First-principles data

rhombohedral Sc$_4$NiRh$_2$Pd (space group R$\bar{3}$m, no. 166) / r2SCAN meta-GGA / reflectivity for light of wavelength 450 nm: 30 % / reflectivity for light of wavelength 550 nm: 37 % / reflectivity for light of wavelength 633 nm: 54 % / reflectivity for light of wavelength 650 nm: 55 %
Li₂UMoO₆ (space group #1) / r2SCAN+U / max. atomic-sphere spin moment m$_s$: 1.05 Bohr magnetons
monoclinic Sc$_2$NiPtSb$_2$ (space group Pm, no. 6) / r2SCAN meta-GGA / electron effective mass at 8° from the normal to the bc plane: 0.66 m_e / electron effective mass along [010]: 1.3 m_e / electron m* at 8° relative to the c axis: 1.6 m_e
HoCu₄Au (space group #216) / r2SCAN meta-GGA / interband contribution to ε$_2$ at 3 eV: 12 / interband contribution to ε$_2$ at 5 eV: 7.3
hexagonal La$_2$Pd$_2$GeP (space group P$\bar{6}$m2, no. 187) / r2SCAN meta-GGA / Pd–Ge nearest-neighbor distance: 2.49 angstrom / Pd–P nearest-neighbor distance: 2.49 angstrom / La–Pd nearest-neighbor distance: 3.20 angstrom
orthorhombic La$_2$MgIr$_2$Al (space group Ibam, no. 72) / r2SCAN meta-GGA / Mg NQCC (absolute value): 1.16 MHz / highest ν$_{NQR}$(Mg): 0.342 MHz / electric field gradient V$_{zz}$ at Al: -1.03 ×10²¹ V/m² / EFG asymmetry parameter η at the Al site: 0.33 / Al NQCC (absolute value): 3.64 MHz / highest ν$_{NQR}$(Al): 1.07 MHz
tetragonal Ti$_2$CoNiPt$_2$Al$_2$ (space group P$\bar{4}$m2, no. 115) / r2SCAN meta-GGA / heat of formation: -0.86 eV per atom
triclinic C$_{26}$H$_{32}$N$_2$ (space group P$\bar{1}$, no. 2) / r2SCAN+rVV10 / electron effective mass at 6° from [101]: 0.99 m_e / electron effective mass at 18° from [10$\bar{1}$]: 5.3 m_e
MnIn(BF4)F2 (space group C2) / r2SCAN+U / heat of formation: -2.69 eV per atom
CaSb2Te4 (space group R-3m) / r2SCAN+rVV10 / energy separation between the two highest valence bands: 0.70 eV
monoclinic Li$_3$Y$_2$ScTe$_6$ (space group C2/m, no. 12) / r2SCAN+rVV10 / electron effective mass along [010]: 0.42 m_e / effective electron mass at 7° to the a direction: 0.45 m_e / electron effective mass along a direction 7° from the reciprocal axis c*: 0.61 m_e
hexagonal RbClF$_2$ (space group P6$_3$/mmc, no. 194) / r2SCAN shifted to the HSE06 gap / n$_{⊥c}$ (λ = 589 nm): 1.36 / refractive index at 589 nm for light polarized along c: 1.73
monoclinic CoInF$_5$ (space group C2/c, no. 15) / r2SCAN+U / Néel temperature: 3.7 K / MFA critical temperature T$_c$: 24 K / Weiss temperature θ$_W$: -27 K
tetragonal MgPd$_5$Sb (space group P4/mmm, no. 123) / r2SCAN meta-GGA / mean atoms-in-molecules (AIM) basin volume for Mg: 5.5 Å3 / mean atoms-in-molecules (AIM) basin volume for Pd: 18.9 Å3 / mean atoms-in-molecules (AIM) basin volume for Sb: 18.0 Å3
tetragonal NiPt$_3$Cu$_2$ (space group P4/mmm, no. 123) / r2SCAN meta-GGA / Ni–Pt nearest-neighbor distance: 2.60 angstrom / Pt–Cu nearest-neighbor distance: 2.64 angstrom
hexagonal Ba$_5$Ta$_2$O$_9$Cl$_2$ (space group P6$_3$/mmc, no. 194) / r2SCAN meta-GGA / electric field gradient V$_{zz}$ at Ta: 13.7 ×10²¹ V/m² / EFG asymmetry parameter η at the Ta site: 0.00 / Ta NQCC (absolute value): 1049 MHz / highest ν$_{NQR}$(Ta): 225 MHz / electric field gradient V$_{zz}$ at Cl: -0.44 ×10²¹ V/m² / EFG asymmetry parameter η at the Cl site: 0.00